When a Zn atom (neighbours O at 2.00, 2.13, 2.14 and 2.24 Å; nearest metal Zn at 2.81 Å; 1.55 Å from the defect) with the most spin in its sphere at an O vacancy (charge +1; the missing O was bonded to 1 Ga and 3 Zn; nearest metals Zn at 1.6 Å, Zn at 1.7 Å, Zn at 2.4 Å, Ga at 3.1 Å and Ga at 3.3 Å) in gallium zinc oxide (amorphous, 1 Ga per 1 Zn) is calculated with HSE06 on r²SCAN geometries (remark: not checked against measurements; a learned potential made the glass; the isotropic part lacks core polarization; this form is never the stable one in HSE06), the isotropic part of the ⁶⁷Zn hyperfine interaction is 347 MHz, the ⁶⁷Zn hyperfine tensor eigenvalue closest to zero is 337 MHz, the zinc-67 principal hyperfine parameter A of intermediate magnitude is 337 MHz and the zinc-67 principal hyperfine parameter A of largest magnitude is 368 MHz.
We ran HSE06 on r²SCAN geometries on a Zn atom (neighbours O at 1.86, 1.90 and 2.05 Å; nearest metal In at 2.95 Å; 1.92 Å from the defect) at an O vacancy (charge +1; the missing O was bonded to 1 In and 3 Zn; nearest metals Zn at 1.9 Å, Zn at 2.1 Å, In at 2.1 Å, Zn at 2.5 Å and Ga at 3.3 Å) in a-InGaZnO4 (remark: not checked against measurements; a learned potential made the glass; it may ionize in a larger cell; the isotropic part lacks core polarization; this form is never the stable one in HSE06) and found that its isotropic part of the ⁶⁷Zn hyperfine interaction is 161 MHz, its ⁶⁷Zn hyperfine tensor eigenvalue closest to zero is 153 MHz, its zinc-67 principal hyperfine parameter A of intermediate magnitude is 156 MHz and its zinc-67 principal hyperfine parameter A of largest magnitude is 174 MHz.
When a Zn atom (neighbours O at 1.87, 1.91, 1.93 and 2.24 Å; nearest metal Zn at 2.94 Å; 4.67 Å from the defect) at an O vacancy (charge +1; the missing O was bonded to 2 Ga and 2 Zn; nearest metals Ga at 1.8 Å, Zn at 2.2 Å, Zn at 2.4 Å, Ga at 3.0 Å and Zn at 3.1 Å) in amorphous In-Ga-Zn oxide (In:Ga:Zn = 1:3:6) is calculated with HSE06 on r²SCAN geometries (remark: not checked against measurements; a learned potential made the glass; it may ionize in a larger cell; the isotropic part lacks core polarization; this form is never the stable one in HSE06), the isotropic part of the ⁶⁷Zn hyperfine interaction is 32.0 MHz, the ⁶⁷Zn hyperfine tensor eigenvalue closest to zero is 31.1 MHz, the zinc-67 principal hyperfine parameter A of intermediate magnitude is 31.3 MHz and the zinc-67 principal hyperfine parameter A of largest magnitude is 33.7 MHz.
When a Zn atom (neighbours O at 1.88, 1.92, 1.99 and 2.20 Å; nearest metal Zn at 2.62 Å; 4.67 Å from the defect) at an O vacancy (charge +1; the missing O was bonded to 5 Zn; nearest metals Zn at 2.2 Å, Zn at 2.2 Å, Zn at 2.3 Å, Zn at 2.4 Å and Zn at 2.7 Å) in gallium zinc oxide (amorphous, 1 Ga per 5 Zn) is calculated with r2SCAN meta-GGA (remark: not checked against measurements; a learned potential made the glass; it may ionize in a larger cell; the isotropic part lacks core polarization; this form is never the stable one in HSE06), the isotropic part of the ⁶⁷Zn hyperfine interaction is 13.6 MHz, the ⁶⁷Zn hyperfine tensor eigenvalue closest to zero is 12.6 MHz, the zinc-67 principal hyperfine parameter A of intermediate magnitude is 13.0 MHz and the zinc-67 principal hyperfine parameter A of largest magnitude is 15.2 MHz.
When a Zn atom (neighbours O at 1.88, 1.94, 1.95 and 2.36 Å; nearest metal Ga at 2.96 Å; 4.4 Å from the defect) at an O vacancy (charge +1; the missing O was bonded to 3 Ga; nearest metals Ga at 1.9 Å, Ga at 1.9 Å, Ga at 2.1 Å, Ga at 3.5 Å and Ga at 3.6 Å) in amorphous In-Ga-Zn-O (In:Ga:Zn = 1:3:2) is calculated with HSE06 on r²SCAN geometries (remark: not checked against measurements; a learned potential made the glass; the isotropic part lacks core polarization; this form is never the stable one in HSE06), the isotropic part of the ⁶⁷Zn hyperfine interaction is 17.0 MHz, the ⁶⁷Zn hyperfine tensor eigenvalue closest to zero is 16.2 MHz, the zinc-67 principal hyperfine parameter A of intermediate magnitude is 16.8 MHz and the zinc-67 principal hyperfine parameter A of largest magnitude is 18.0 MHz.
When a Zn atom (neighbours O at 1.88, 1.92 and 2.05 Å; nearest metal Zn at 2.66 Å; 2.2 Å from the defect) at an O vacancy (charge +1; the missing O was bonded to 1 Ga and 2 Zn; nearest metals Ga at 1.9 Å, Zn at 2.2 Å, Zn at 2.3 Å, Zn at 3.3 Å and Zn at 3.4 Å) in amorphous Ga-Zn oxide (Ga:Zn = 1:2) is calculated with r2SCAN meta-GGA (remark: not checked against measurements; a learned potential made the glass; the isotropic part lacks core polarization; this form is never the stable one in HSE06), the isotropic part of the ⁶⁷Zn hyperfine interaction is 22.3 MHz, the ⁶⁷Zn hyperfine tensor eigenvalue closest to zero is 18.9 MHz, the zinc-67 principal hyperfine parameter A of intermediate magnitude is 21.2 MHz and the zinc-67 principal hyperfine parameter A of largest magnitude is 26.6 MHz.
We ran r2SCAN meta-GGA on a Zn atom (neighbours O at 1.90, 1.96 and 1.96 Å; nearest metal Zn at 2.69 Å; 2.03 Å from the defect) at an O vacancy (charge +1; the missing O was bonded to 4 Zn; nearest metals Zn at 1.8 Å, Zn at 1.9 Å, Zn at 2.0 Å, Zn at 2.5 Å and Zn at 3.2 Å) in indium zinc oxide (amorphous, 1 In per 5 Zn) (remark: not checked against measurements; a learned potential made the glass; the isotropic part lacks core polarization; this form is never the stable one in HSE06) and found that its isotropic part of the ⁶⁷Zn hyperfine interaction is 95.0 MHz, its ⁶⁷Zn hyperfine tensor eigenvalue closest to zero is 88.0 MHz, its zinc-67 principal hyperfine parameter A of intermediate magnitude is 90.0 MHz and its zinc-67 principal hyperfine parameter A of largest magnitude is 108 MHz.
When a Zn atom (neighbours O at 1.89, 1.90 and 2.12 Å; nearest metal In at 2.88 Å; 1.79 Å from the defect) at an O vacancy (charge +1; the missing O was bonded to 1 In and 2 Zn; nearest metals Zn at 1.8 Å, In at 2.0 Å, Zn at 2.3 Å, In at 3.1 Å and In at 3.6 Å) in indium zinc oxide (amorphous, 5 In per 1 Zn) is calculated with r2SCAN meta-GGA (remark: not checked against measurements; a learned potential made the glass; it may ionize in a larger cell; the isotropic part lacks core polarization; this form is never the stable one in HSE06), the isotropic part of the ⁶⁷Zn hyperfine interaction is 218 MHz, the ⁶⁷Zn hyperfine tensor eigenvalue closest to zero is 206 MHz, the zinc-67 principal hyperfine parameter A of intermediate magnitude is 210 MHz and the zinc-67 principal hyperfine parameter A of largest magnitude is 236 MHz.
When a Zn atom (neighbours O at 1.92, 1.92 and 2.00 Å; nearest metal Ga at 2.88 Å; 2.09 Å from the defect) at an O vacancy (charge +1; the missing O was bonded to 1 In and 2 Zn; nearest metals In at 2.0 Å, Zn at 2.1 Å, Zn at 2.2 Å, In at 3.3 Å and Ga at 3.5 Å) in amorphous In-Ga-Zn-O (In:Ga:Zn = 3:1:2) is calculated with r2SCAN meta-GGA (remark: not checked against measurements; a learned potential made the glass; the isotropic part lacks core polarization; this form is never the stable one in HSE06), the isotropic part of the ⁶⁷Zn hyperfine interaction is 64.0 MHz, the ⁶⁷Zn hyperfine tensor eigenvalue closest to zero is 58.3 MHz, the zinc-67 principal hyperfine parameter A of intermediate magnitude is 59.6 MHz and the zinc-67 principal hyperfine parameter A of largest magnitude is 74.0 MHz.
When a Zn atom (neighbours O at 1.93, 1.95, 1.95 and 2.29 Å; H at 1.75 Å; nearest metal Ga at 2.88 Å; 1.75 Å from the defect) at interstitial H (charge 0; as H on metal; nearest metals Zn at 1.8 Å, Ga at 2.2 Å, In at 2.5 Å, Ga at 3.2 Å and Ga at 3.4 Å) in amorphous In-Ga-Zn oxide (In:Ga:Zn = 2:3:1) is calculated with LAK on r²SCAN geometries (remark: a learned potential made the glass; the structure isn't a minimum in HSE06; the isotropic part lacks core polarization; this form is never the stable one in HSE06), the isotropic part of the ⁶⁷Zn hyperfine interaction is -38.5 MHz, the ⁶⁷Zn hyperfine tensor eigenvalue closest to zero is -25.5 MHz, the zinc-67 principal hyperfine parameter A of intermediate magnitude is -41.4 MHz and the zinc-67 principal hyperfine parameter A of largest magnitude is -48.6 MHz.
When a Zn atom (neighbours O at 1.87, 1.98, 1.98 and 2.06 Å; nearest metal Zn at 2.60 Å; 4.36 Å from the defect) at interstitial H (charge 0; as H on metal; nearest metals Zn at 1.7 Å, Zn at 1.8 Å, Zn at 2.1 Å, Zn at 3.5 Å and Ga at 3.5 Å) in amorphous In-Ga-Zn oxide (In:Ga:Zn = 2:1:3) is calculated with HSE06 on r²SCAN geometries (remark: a learned potential made the glass; the structure isn't a minimum in HSE06; the isotropic part lacks core polarization; this form is never the stable one in HSE06), the isotropic part of the ⁶⁷Zn hyperfine interaction is -30.7 MHz, the ⁶⁷Zn hyperfine tensor eigenvalue closest to zero is -27.7 MHz, the zinc-67 principal hyperfine parameter A of intermediate magnitude is -28.2 MHz and the zinc-67 principal hyperfine parameter A of largest magnitude is -36.1 MHz.
We ran r2SCAN meta-GGA on a Zn atom (neighbours O at 1.92, 1.94 and 1.99 Å; H at 1.79 Å; nearest metal Ga at 3.06 Å; 1.79 Å from the defect) at interstitial H (charge 0; as H on metal; nearest metals Zn at 1.7 Å, Zn at 1.8 Å, Ga at 2.9 Å, In at 3.0 Å and Zn at 3.1 Å) in amorphous In-Ga-Zn-O (In:Ga:Zn = 5:1:6) (remark: a learned potential made the glass; the structure isn't a minimum in HSE06; the isotropic part lacks core polarization; this form is never the stable one in HSE06) and found that its isotropic part of the ⁶⁷Zn hyperfine interaction is -39.8 MHz, its ⁶⁷Zn hyperfine tensor eigenvalue closest to zero is -30.4 MHz, its zinc-67 principal hyperfine parameter A of intermediate magnitude is -36.5 MHz and its zinc-67 principal hyperfine parameter A of largest magnitude is -52.6 MHz.
We ran LAK on r²SCAN geometries on a Zn atom (neighbours O at 1.89, 1.90 and 1.95 Å; H at 1.74 Å; nearest metal Zn at 2.70 Å; 1.74 Å from the defect) at interstitial H (charge 0; as H on metal; nearest metals Zn at 1.7 Å, Zn at 1.9 Å, In at 2.1 Å, In at 2.7 Å and Zn at 3.1 Å) in amorphous In-Zn oxide (In:Zn = 1:3) (remark: a learned potential made the glass; the structure isn't a minimum in HSE06; the isotropic part lacks core polarization; this form is never the stable one in HSE06) and found that its isotropic part of the ⁶⁷Zn hyperfine interaction is -30.9 MHz, its ⁶⁷Zn hyperfine tensor eigenvalue closest to zero is -15.7 MHz, its zinc-67 principal hyperfine parameter A of intermediate magnitude is -33.9 MHz and its zinc-67 principal hyperfine parameter A of largest magnitude is -43.1 MHz.
When a Zn atom (neighbours O at 1.92, 1.95 and 2.01 Å; nearest metal Ga at 2.85 Å; 1.58 Å from the defect) at an O vacancy (charge +1; the missing O was bonded to 2 Ga and 1 Zn; nearest metals Zn at 1.6 Å, Ga at 1.7 Å, Ga at 3.1 Å, Ga at 3.3 Å and Ga at 3.3 Å) in gallium zinc oxide (amorphous, 2 Ga per 1 Zn) is calculated with HSE06 on r²SCAN geometries (remark: not checked against measurements; a learned potential made the glass; the isotropic part lacks core polarization; this form is never the stable one in HSE06), the isotropic part of the ⁶⁷Zn hyperfine interaction is 306 MHz, the ⁶⁷Zn hyperfine tensor eigenvalue closest to zero is 294 MHz, the zinc-67 principal hyperfine parameter A of intermediate magnitude is 295 MHz and the zinc-67 principal hyperfine parameter A of largest magnitude is 328 MHz.
When a Zn atom (neighbours O at 1.89, 2.01 and 2.46 Å; nearest metal Zn at 2.87 Å; 1.51 Å from the defect) with the most spin in its sphere at an O vacancy holding one H (charge 0; as H on metal; the missing O was bonded to 4 Zn; nearest metals Zn at 1.5 Å, Zn at 2.3 Å, Zn at 2.9 Å, Zn at 3.1 Å and Zn at 3.2 Å) in amorphous In-Ga-Zn-O (In:Ga:Zn = 1:1:4) is calculated with HSE06 on r²SCAN geometries (remark: not checked against measurements; a learned potential made the glass; it may ionize in a larger cell; the isotropic part lacks core polarization; this form is never the stable one in HSE06), the isotropic part of the ⁶⁷Zn hyperfine interaction is 585 MHz, the ⁶⁷Zn hyperfine tensor eigenvalue closest to zero is 574 MHz, the zinc-67 principal hyperfine parameter A of intermediate magnitude is 576 MHz and the zinc-67 principal hyperfine parameter A of largest magnitude is 603 MHz.
When a Zn atom (neighbours O at 2.00, 2.06, 2.06, 2.12, 2.17 and 2.32 Å; nearest metal Zn at 2.95 Å; 3.95 Å from the defect) at interstitial H (charge 0; as H on metal; nearest metals Zn at 1.7 Å, In at 2.2 Å, Zn at 2.4 Å, Zn at 2.6 Å and Zn at 3.2 Å) in amorphous In-Ga-Zn oxide (In:Ga:Zn = 1:1:2) is calculated with HSE06 on r²SCAN geometries (remark: a learned potential made the glass; the structure isn't a minimum in HSE06; the isotropic part lacks core polarization; this form is never the stable one in HSE06), the isotropic part of the ⁶⁷Zn hyperfine interaction is -0.9 MHz, the ⁶⁷Zn hyperfine tensor eigenvalue closest to zero is 0.7 MHz, the zinc-67 principal hyperfine parameter A of intermediate magnitude is -1.5 MHz and the zinc-67 principal hyperfine parameter A of largest magnitude is -1.8 MHz.
When a Zn atom (neighbours O at 1.90, 1.90 and 2.11 Å; nearest metal Ga at 2.89 Å; 2.04 Å from the defect) at an O vacancy (charge +1; the missing O was bonded to 2 Ga and 1 Zn; nearest metals Ga at 1.8 Å, Zn at 2.0 Å, Ga at 2.7 Å, Ga at 3.2 Å and Ga at 3.7 Å) in gallium zinc oxide (amorphous, 5 Ga per 1 Zn) is calculated with r2SCAN meta-GGA (remark: not checked against measurements; a learned potential made the glass; the isotropic part lacks core polarization; this form is never the stable one in HSE06), the isotropic part of the ⁶⁷Zn hyperfine interaction is 103 MHz, the ⁶⁷Zn hyperfine tensor eigenvalue closest to zero is 96.0 MHz, the zinc-67 principal hyperfine parameter A of intermediate magnitude is 99.0 MHz and the zinc-67 principal hyperfine parameter A of largest magnitude is 114 MHz.